Relaxed structures from a DFT study of interstitial O at the threading screw (c-type) dislocation in GaN (P63mc)

They can include metastable forms and reference structures, such as a clean host or a free molecule. Learned potentials proposed many of the starting structures, and made any amorphous part.

The defect in the dipole's cell (Ga336N336O), relaxed in r2SCAN:
673
Lattice="17.5781 -19.2567 2.5678 20.6375 19.2567 -2.5087 0 0 10.3674" pbc="T T T"
N 15.374 13.297 -1.407
N 16.963 10.529 -1.346
N 23.305 10.57 -1.298
N 24.889 13.344 -1.293
N 20.136 10.549 -1.245
N 18.544 13.308 -1.201
N 21.718 13.326 -1.167
N 20.111 16.085 -0.965
N 23.289 16.099 -1
Ga 13.747 8.69 -0.923
Ga 26.486 8.782 -0.865
Ga 15.343 11.446 -0.811
Ga 15.34 5.943 -0.66
Ga 16.937 8.697 -0.686
Ga 23.313 8.739 -0.655
Ga 24.911 11.499 -0.726
Ga 24.887 6.008 -0.645
Ga 20.128 8.716 -0.594
Ga 18.532 11.455 -0.626
Ga 21.724 11.475 -0.597
Ga 16.931 14.207 -0.592
Ga 18.533 5.96 -0.504
Ga 21.716 5.981 -0.497
Ga 20.123 14.215 -0.472
Ga 23.315 14.231 -0.514
N 4.259 3.24 -0.26
Ga 16.948 3.208 -0.324
Ga 20.129 3.223 -0.267
Ga 23.287 3.247 -0.319
Ga 18.511 16.965 -0.265
Ga 21.7 16.969 -0.239
Ga 12.199 0.458 0.018
Ga 15.385 0.463 -0.007
Ga 18.567 0.467 0.009
Ga 21.735 0.48 0.023
Ga 24.873 0.513 0.008
Ga 31.255 2.141 0.03
N 32.898 3.191 0.012
N 7.5 3.227 0.053
N 9.265 0.386 0.231
Ga 2.642 2.287 0.221
Ga 5.832 2.284 0.346
Ga 34.503 2.251 0.342
Ga 23.378 -2.268 0.385
N 28.236 -3.174 0.483
Ga 13.827 -2.285 0.482
N 9.053 5.944 0.497
N 31.208 5.948 0.487
Ga 26.552 -2.242 0.613
N 10.618 8.694 0.689
Ga 24.977 -5.023 0.781
N 8.948 -3.142 0.775
N 10.742 3.208 0.803
Ga 32.869 5.003 0.807
N 29.651 8.732 0.752
N 7.428 -5.914 0.922
Ga 12.245 -5.022 0.909
Ga 10.636 -2.244 0.937
Ga 9.053 2.38 0.868
N 29.609 3.152 0.883
Ga 7.394 5.027 0.866
N 12.221 5.936 0.967
N 28.056 5.972 0.986
N 13.79 8.686 1.033
Ga 10.652 -7.764 1.146
Ga 26.565 -7.793 1.075
N 31.354 -3.159 1.134
Ga 8.983 7.77 1.144
N 26.474 8.744 1.088
N 15.387 11.426 1.141
Ga 28.146 -5.016 1.178
N 24.892 11.504 1.228
N 5.813 -3.159 1.311
N 15.37 5.912 1.297
N 24.891 5.963 1.309
N 16.961 8.677 1.267
N 23.305 8.725 1.299
N 18.554 11.448 1.326
Ga 29.737 -7.801 1.437
Ga 9.064 -4.98 1.364
N 13.801 3.131 1.436
N 26.479 3.181 1.402
Ga 10.582 5.016 1.386
Ga 29.723 5.026 1.41
N 20.135 8.699 1.359
N 21.721 11.479 1.355
N 16.982 14.193 1.358
N 23.306 14.255 1.439
Ga 7.474 -7.757 1.505
N 34.51 -3.167 1.495
Ga 29.706 -2.214 1.511
N 18.548 5.927 1.45
N 21.723 5.946 1.457
Ga 12.161 7.776 1.531
N 20.137 14.232 1.481
N 16.971 3.16 1.633
N 23.323 3.186 1.639
Ga 28.108 7.823 1.579
Ga 13.754 10.522 1.638
Ga 31.322 -5.042 1.666
N 7.164 -0.37 1.658
N 28.189 0.39 1.734
N 20.149 3.176 1.689
Ga 26.517 10.58 1.728
N 18.55 16.99 1.687
N 21.715 17.001 1.714
Ga 5.874 -5.024 1.784
N 1.02 -0.407 1.838
N 4.164 -0.389 1.797
N 32.818 -0.325 1.799
Ga 15.344 7.772 1.836
Ga 15.371 13.238 1.823
Ga 7.397 -2.251 1.886
N 36.05 -0.405 1.892
N 15.416 0.39 1.949
Ga 28.138 2.33 1.924
Ga 13.749 5.019 1.866
Ga 26.519 5.072 1.862
Ga 24.922 7.822 1.87
Ga 16.95 10.515 1.885
Ga 23.33 10.565 1.932
Ga 24.926 13.326 1.936
N 12.253 0.285 1.973
N 18.59 0.415 1.965
N 21.774 0.424 1.981
N 24.964 0.421 1.972
Ga 18.542 7.784 1.999
Ga 21.734 7.804 2.011
Ga 20.141 10.539 1.986
Ga 18.552 13.268 2.025
Ga 32.889 -2.268 2.107
N 29.476 -0.24 2.061
Ga 12.229 2.214 2.051
Ga 16.947 5.035 2.099
Ga 23.33 5.064 2.108
Ga 21.734 13.303 2.062
N 18.629 -16.021 2.237
Ga 4.247 -2.276 2.18
N 2.627 2.352 2.176
Ga 20.14 5.048 2.173
Ga 23.322 16.06 2.227
N 15.437 -16.027 2.288
N 17.019 -2.339 2.279
N 20.211 -2.327 2.264
N 23.411 -2.323 2.345
Ga 8.806 0.341 2.305
Ga 15.379 2.283 2.318
Ga 24.931 2.324 2.316
N 5.81 2.379 2.295
N 34.453 2.361 2.31
Ga 20.13 16.041 2.263
N 13.839 -2.364 2.433
Ga 18.561 2.296 2.403
Ga 21.745 2.308 2.411
N 17.006 -13.287 2.491
N 20.217 -13.283 2.501
N 18.616 -5.071 2.484
N 21.814 -5.064 2.533
N 13.792 -13.291 2.632
N 18.611 -10.547 2.599
N 17.013 -7.812 2.627
N 20.215 -7.807 2.613
N 15.421 -5.081 2.584
N 26.634 -2.339 2.595
Ga 2.599 0.463 2.578
Ga 5.717 0.474 2.578
Ga 34.46 0.469 2.649
Ga 37.648 0.457 2.646
Ga 31.313 0.697 2.577
N 23.429 -13.291 2.684
N 15.404 -10.551 2.678
N 21.818 -10.547 2.678
N 25.009 -5.053 2.738
Ga 17.006 -0.457 2.702
Ga 20.182 -0.448 2.708
Ga 23.364 -0.435 2.737
Ga 26.554 -0.429 2.741
Ga 17.036 -16.976 2.785
N 13.812 -7.817 2.795
N 23.415 -7.803 2.751
Ga 13.847 -0.463 2.752
N 8.968 2.267 2.824
N 7.423 5.056 2.82
N 32.839 5.171 2.755
N 25.017 -10.556 2.91
N 12.194 -10.541 2.913
N 12.234 -5.091 2.861
N 10.682 -2.423 2.897
Ga 18.609 -14.221 3.047
N 26.6 -7.809 3.03
Ga 18.617 -3.204 2.979
Ga 21.801 -3.194 3.016
Ga 4.206 3.212 2.966
Ga 15.418 -14.23 3.108
Ga 21.795 -14.222 3.138
N 10.609 -7.769 3.104
N 28.193 -5.08 3.135
Ga 15.445 -3.213 3.067
Ga 10.718 -0.537 3.105
N 9.03 7.759 3.102
Ga 17.016 -11.472 3.228
Ga 20.202 -11.467 3.232
Ga 17.029 -5.963 3.203
Ga 20.209 -5.955 3.181
Ga 24.992 -3.173 3.188
N 31.164 2.502 3.164
Ga 32.917 3.307 3.156
Ga 15.43 -8.722 3.339
Ga 18.614 -8.715 3.252
Ga 21.797 -8.711 3.318
Ga 23.388 -5.948 3.308
N 9.011 -4.99 3.325
Ga 7.379 3.175 3.265
N 10.627 4.964 3.348
Ga 13.826 -11.475 3.378
Ga 23.383 -11.473 3.396
N 29.782 -7.813 3.392
Ga 13.854 -5.977 3.384
Ga 12.304 -3.242 3.365
N 29.597 5.117 3.351
Ga 24.972 -8.72 3.533
N 7.431 -7.75 3.463
N 29.895 -2.503 3.459
N 12.202 7.742 3.489
N 28.052 7.836 3.53
Ga 12.238 -8.708 3.572
Ga 26.55 -5.967 3.6
N 31.408 -5.107 3.613
N 13.789 10.511 3.594
Ga 10.648 -11.478 3.688
Ga 10.656 -5.933 3.729
N 5.844 -4.977 3.741
Ga 28.163 -3.26 3.695
Ga 8.979 5.917 3.721
Ga 31.291 5.982 3.73
N 26.481 10.583 3.681
N 7.431 -2.171 3.844
N 13.796 4.978 3.823
N 26.46 5.052 3.815
N 15.377 7.752 3.791
N 24.891 7.808 3.822
N 16.969 10.516 3.838
N 15.385 13.269 3.776
Ga 9.063 -8.691 3.91
Ga 28.147 -8.727 3.862
N 27.969 2.284 3.878
Ga 10.57 8.686 3.917
N 20.147 10.535 3.938
N 23.313 10.562 3.885
N 24.895 13.336 3.891
Ga 29.744 -5.988 4.022
Ga 9.081 -3.164 3.98
N 33.002 -2.326 4.04
N 12.244 2.171 3.996
Ga 10.565 3.13 3.995
Ga 29.574 3.338 4.025
N 18.554 7.768 3.951
N 21.727 7.787 3.964
Ga 29.702 8.74 3.982
N 18.568 13.275 3.978
N 21.728 13.317 4.016
Ga 7.478 -5.925 4.149
N 4.256 -2.232 4.136
Ga 29.773 -0.73 4.05
N 16.968 5.004 4.054
N 20.142 5.02 4.125
N 23.307 5.036 4.061
Ga 12.152 5.921 4.195
Ga 28.085 6.029 4.212
N 20.129 16.069 4.217
N 23.297 16.093 4.183
N 15.386 2.242 4.272
N 24.883 2.283 4.269
Ga 13.748 8.683 4.262
Ga 26.508 8.754 4.316
Ga 31.394 -3.33 4.367
N 18.563 2.26 4.357
N 21.734 2.271 4.364
Ga 15.347 11.427 4.374
Ga 5.897 -3.173 4.536
N 31.323 0.241 4.544
N 2.649 0.501 4.529
N 5.853 0.534 4.51
Ga 15.343 5.939 4.525
Ga 24.915 5.996 4.539
Ga 16.941 8.688 4.498
Ga 23.324 8.73 4.529
Ga 24.919 11.487 4.457
N 34.487 0.487 4.599
N 37.678 0.491 4.598
Ga 26.489 3.278 4.636
Ga 20.136 8.706 4.59
Ga 18.544 11.434 4.559
Ga 21.731 11.467 4.586
Ga 16.959 14.151 4.594
N 17.015 -16.915 4.742
Ga 34.546 -3.269 4.708
N 13.782 -0.51 4.708
N 16.986 -0.492 4.657
N 20.174 -0.483 4.663
N 23.345 -0.479 4.692
N 26.48 -0.465 4.708
Ga 13.743 3.192 4.659
Ga 18.54 5.955 4.68
Ga 21.731 5.974 4.687
Ga 20.133 14.203 4.711
Ga 23.321 14.225 4.669
N 18.608 -3.225 4.934
Ga 7.508 -0.404 4.897
Ga 28.017 0.616 4.936
N 4.261 3.241 4.923
Ga 16.954 3.206 4.86
Ga 20.144 3.22 4.917
Ga 23.322 3.244 4.866
Ga 18.528 16.941 4.912
Ga 21.708 16.963 4.944
N 18.608 -14.172 5.002
N 15.399 -3.231 5.023
N 21.815 -3.221 4.973
Ga 32.952 -0.604 5.02
Ga 4.259 -0.449 5.031
N 15.405 -14.17 5.065
N 21.804 -14.167 5.092
N 20.218 -5.962 5.135
Ga 1.058 -0.461 5.066
Ga 36.085 -0.469 5.115
N 10.468 -0.407 5.085
N 32.993 3.352 5.077
N 17.01 -11.436 5.182
N 20.212 -11.437 5.185
N 18.614 -8.7 5.205
N 17.012 -5.963 5.156
N 25.031 -3.212 5.151
Ga 12.201 0.458 5.202
Ga 15.389 0.463 5.177
Ga 18.575 0.467 5.193
Ga 21.753 0.48 5.208
Ga 24.91 0.514 5.183
N 7.502 3.228 5.236
N 13.811 -11.416 5.332
N 15.41 -8.694 5.292
N 21.819 -8.704 5.272
N 13.8 -5.958 5.34
N 23.425 -5.963 5.265
N 12.171 -3.204 5.328
Ga 31.426 2.173 5.296
N 23.412 -11.451 5.35
N 9.267 0.387 5.414
Ga 2.645 2.288 5.404
Ga 15.425 -16.053 5.519
Ga 18.608 -16.049 5.466
N 12.2 -8.69 5.529
N 25.015 -8.723 5.489
Ga 17.012 -2.286 5.508
Ga 20.201 -2.28 5.492
Ga 5.834 2.284 5.53
N 10.6 -11.436 5.648
N 26.618 -5.967 5.559
Ga 23.39 -2.267 5.572
Ga 34.494 2.296 5.563
Ga 17.013 -13.299 5.72
Ga 20.195 -13.296 5.73
N 10.592 -5.927 5.688
Ga 18.615 -5.035 5.714
N 28.252 -3.194 5.657
Ga 13.829 -2.284 5.665
N 9.055 5.945 5.68
N 31.228 5.982 5.687
Ga 18.61 -10.544 5.83
N 28.194 -8.741 5.819
Ga 20.207 -7.788 5.843
Ga 15.43 -5.038 5.814
Ga 21.801 -5.031 5.762
Ga 26.579 -2.251 5.809
Ga 13.838 -13.274 5.866
Ga 23.377 -13.306 5.91
Ga 15.429 -10.537 5.908
Ga 21.794 -10.545 5.907
N 9.017 -8.684 5.867
Ga 17.023 -7.788 5.858
N 10.619 8.695 5.873
N 29.652 8.743 5.938
Ga 13.836 -7.787 6.025
Ga 23.391 -7.789 5.98
N 29.785 -5.981 5.978
Ga 24.982 -5.022 5.965
N 8.95 -3.142 5.959
N 10.743 3.209 5.987
N 29.708 3.185 5.971
Ga 32.899 5.05 6.008
Ga 24.978 -10.561 6.139
Ga 12.241 -10.533 6.138
N 7.43 -5.917 6.105
Ga 12.246 -5.02 6.093
Ga 10.637 -2.243 6.12
Ga 9.054 2.381 6.051
Ga 7.395 5.027 6.05
N 12.222 5.937 6.151
N 28.064 5.977 6.153
N 13.791 8.685 6.217
Ga 10.652 -7.762 6.33
Ga 26.565 -7.796 6.259
N 31.382 -3.224 6.299
Ga 8.984 7.771 6.328
N 26.474 8.744 6.267
N 15.389 11.425 6.327
Ga 28.149 -5.028 6.365
N 24.892 11.504 6.41
Ga 9.065 -4.98 6.548
N 5.816 -3.161 6.495
N 15.372 5.911 6.481
N 24.906 5.955 6.493
N 16.963 8.676 6.452
N 20.137 8.697 6.543
N 23.309 8.721 6.482
N 18.555 11.446 6.512
N 21.723 11.476 6.539
N 16.984 14.191 6.548
Ga 29.736 -7.814 6.621
N 13.803 3.131 6.62
N 26.554 3.167 6.584
Ga 10.582 5.017 6.57
Ga 29.724 5.017 6.576
N 18.552 5.925 6.634
N 21.731 5.942 6.641
N 23.306 14.254 6.623
Ga 7.476 -7.76 6.69
N 34.57 -3.256 6.662
Ga 29.739 -2.287 6.712
Ga 12.162 7.777 6.715
N 20.139 14.227 6.664
Ga 31.328 -5.082 6.849
N 7.167 -0.371 6.842
N 16.975 3.159 6.817
N 23.349 3.18 6.82
Ga 28.108 7.821 6.754
Ga 13.755 10.523 6.822
N 28.311 0.386 6.872
N 20.16 3.174 6.872
Ga 26.517 10.58 6.909
N 18.552 16.977 6.868
N 21.715 16.999 6.898
Ga 5.876 -5.026 6.967
N 32.994 -0.601 6.956
N 1.033 -0.414 7.021
N 4.17 -0.391 6.98
O 32.037 1.856 6.987
Ga 13.75 5.02 7.05
Ga 26.542 5.064 7.047
Ga 15.345 7.772 7.02
Ga 15.371 13.241 7.009
Ga 7.399 -2.252 7.069
N 36.09 -0.431 7.069
N 15.419 0.391 7.132
N 18.596 0.415 7.149
N 24.998 0.413 7.143
Ga 28.261 2.34 7.111
Ga 24.928 7.817 7.051
Ga 16.951 10.515 7.069
Ga 23.331 10.563 7.115
Ga 24.926 13.326 7.119
N 29.553 -0.343 7.196
N 12.255 0.286 7.157
N 21.787 0.424 7.164
Ga 12.23 2.214 7.234
Ga 18.543 7.783 7.182
Ga 21.737 7.801 7.194
Ga 20.142 10.538 7.17
Ga 18.551 13.269 7.213
Ga 21.735 13.3 7.246
Ga 32.957 -2.435 7.309
Ga 16.949 5.035 7.283
Ga 23.34 5.06 7.29
N 18.635 -16.019 7.419
Ga 4.251 -2.278 7.364
N 20.216 -2.326 7.448
N 2.636 2.35 7.36
Ga 20.145 5.047 7.356
Ga 20.132 16.036 7.446
Ga 23.322 16.059 7.411
N 15.45 -16.021 7.469
N 17.022 -2.338 7.463
N 23.42 -2.322 7.529
Ga 8.809 0.342 7.488
Ga 15.382 2.283 7.501
Ga 24.969 2.318 7.488
N 34.517 2.338 7.52
N 5.814 2.379 7.479
N 13.841 -2.362 7.617
Ga 31.428 0.305 7.591
Ga 18.566 2.296 7.586
Ga 21.759 2.308 7.592
N 17.015 -13.281 7.674
N 20.221 -13.282 7.685
N 18.619 -5.069 7.668
N 21.817 -5.062 7.716
N 13.819 -13.248 7.821
N 18.615 -10.544 7.783
N 17.017 -7.806 7.811
N 20.218 -7.805 7.797
N 15.423 -5.079 7.767
N 26.656 -2.336 7.781
Ga 34.488 0.428 7.803
Ga 2.606 0.462 7.76
Ga 5.72 0.473 7.761
Ga 37.663 0.45 7.827
N 23.43 -13.29 7.868
N 15.414 -10.536 7.862
N 21.82 -10.545 7.861
N 23.417 -7.801 7.935
N 25.014 -5.05 7.92
Ga 13.848 -0.462 7.936
Ga 17.009 -0.456 7.885
Ga 20.189 -0.447 7.891
Ga 23.38 -0.432 7.921
Ga 26.58 -0.427 7.948
Ga 17.041 -16.972 7.97
N 13.815 -7.811 7.979
N 12.235 -5.088 8.045
N 8.97 2.269 8.008
N 7.425 5.058 8.004
N 32.829 5.086 7.966
N 25.018 -10.555 8.094
N 12.199 -10.527 8.096
N 10.682 -2.422 8.08
Ga 18.613 -14.22 8.232
N 26.602 -7.806 8.214
Ga 18.62 -3.202 8.163
Ga 21.806 -3.191 8.2
Ga 4.211 3.212 8.151
Ga 15.425 -14.222 8.291
Ga 21.797 -14.221 8.322
N 10.609 -7.764 8.287
N 28.199 -5.074 8.323
Ga 15.447 -3.211 8.251
Ga 10.719 -0.536 8.288
Ga 32.797 3.176 8.286
N 9.031 7.762 8.286
Ga 17.019 -11.468 8.412
Ga 20.204 -11.466 8.416
Ga 18.616 -8.712 8.436
Ga 17.031 -5.959 8.387
Ga 20.211 -5.953 8.364
Ga 25.003 -3.17 8.371
Ga 7.381 3.176 8.449
Ga 15.435 -8.713 8.524
Ga 21.799 -8.709 8.502
Ga 23.392 -5.945 8.492
N 9.011 -4.987 8.509
Ga 12.305 -3.24 8.548
N 10.627 4.966 8.532
N 29.479 5.209 8.531
Ga 13.837 -11.451 8.567
Ga 23.385 -11.472 8.58
N 29.783 -7.813 8.578
N 7.43 -7.747 8.647
Ga 13.855 -5.973 8.568
Ga 24.973 -8.718 8.717
N 29.917 -2.499 8.653
N 30.897 2.927 8.698
N 12.203 7.746 8.673
N 28.02 7.886 8.709
Ga 12.239 -8.7 8.757
Ga 26.554 -5.963 8.785
N 31.412 -5.106 8.801
N 13.788 10.521 8.778
Ga 10.65 -11.458 8.883
Ga 10.656 -5.929 8.913
N 5.843 -4.976 8.925
Ga 28.186 -3.249 8.891
Ga 8.979 5.919 8.905
Ga 31.246 5.936 8.896
N 26.47 10.603 8.864
Ga 28.148 -8.726 9.047
N 7.431 -2.17 9.028
N 13.795 4.98 9.007
N 26.424 5.062 9.006
N 15.375 7.757 8.975
N 24.879 7.819 9.006
Ga 9.062 -8.685 9.096
N 27.845 2.261 9.064
N 18.549 7.775 9.135
N 21.717 7.795 9.147
Ga 10.571 8.69 9.101
Ga 29.748 -5.986 9.207
Ga 9.081 -3.163 9.164
Ga 29.719 -0.684 9.232
N 12.242 2.172 9.179
Ga 10.564 3.131 9.178
N 16.963 5.006 9.237
N 23.286 5.04 9.243
Ga 29.697 8.738 9.162
Ga 7.477 -5.923 9.333
N 32.998 -2.339 9.263
N 4.256 -2.232 9.319
N 20.131 5.024 9.308
N 24.818 2.272 9.44
Ga 29.264 3.491 9.365
Ga 12.152 5.924 9.379
Ga 28.014 6.103 9.408
N 15.382 2.242 9.455
N 18.553 2.26 9.539
N 21.708 2.27 9.545
Ga 31.384 -3.323 9.565
N 31.372 0.306 9.572
Ga 5.896 -3.173 9.72
N 2.649 0.5 9.713
N 5.852 0.534 9.694
N 16.98 -0.494 9.84
N 20.16 -0.486 9.845
N 34.507 0.458 9.771
N 37.679 0.486 9.783
Ga 13.741 3.194 9.842
Ga 26.398 3.271 9.819
N 17.04 -16.921 9.925
Ga 34.543 -3.263 9.909
N 13.779 -0.511 9.892
N 23.315 -0.483 9.874
N 26.406 -0.477 9.905
N 18.603 -3.228 10.118
Ga 7.507 -0.404 10.081
Ga 28.008 0.535 10.127
N 15.411 -14.177 10.247
N 18.61 -14.173 10.186
N 15.396 -3.233 10.207
N 21.807 -3.225 10.156
Ga 1.059 -0.462 10.249
Ga 32.928 -0.548 10.186
Ga 4.259 -0.449 10.215
N 21.806 -14.166 10.276
N 17.009 -5.966 10.341
N 20.215 -5.964 10.318
N 25.015 -3.22 10.331
Ga 36.092 -0.484 10.295
N 10.466 -0.407 10.268
N 17.009 -11.438 10.366
N 20.212 -11.437 10.369
N 18.613 -8.702 10.389
N 23.422 -5.965 10.448
N 23.413 -11.45 10.534
N 13.802 -11.44 10.522
N 15.406 -8.703 10.478
N 21.818 -8.705 10.456
N 13.798 -5.962 10.525
N 12.169 -3.205 10.511
Ga 18.619 -16.05 10.649
Ga 15.448 -16.061 10.7
N 12.197 -8.699 10.714
N 25.016 -8.721 10.673
N 26.617 -5.963 10.744
Ga 17.009 -2.287 10.692
Ga 20.195 -2.282 10.676
N 10.595 -11.456 10.84
Ga 17.012 -13.301 10.903
Ga 20.196 -13.296 10.914
N 10.592 -5.929 10.872
Ga 18.612 -5.037 10.898
Ga 21.798 -5.033 10.945
Ga 13.823 -13.313 11.043
Ga 18.608 -10.545 11.013
N 28.196 -8.734 11.004
Ga 17.019 -7.793 11.042
Ga 20.205 -7.79 11.027
Ga 15.427 -5.04 10.998
Ga 23.378 -13.305 11.094
Ga 15.422 -10.55 11.092
Ga 21.794 -10.545 11.091
N 9.017 -8.682 11.052
Ga 13.833 -7.793 11.209
Ga 23.39 -7.79 11.164
N 29.787 -5.961 11.163
Ga 24.978 -10.56 11.322
Ga 12.234 -10.548 11.323
